DFT results

1. BiCd₂O₂(AsO₄) (Cmc2₁, No. 36): DFT (r2SCAN) density 7.09 g/cm³, energy above competing phases -26 meV/atom, cohesive energy 3.84 eV/atom